Computed values

## LiVF4 [P21/c]
r2SCAN meta-GGA results
magnetic moment: 0.33 μB/atom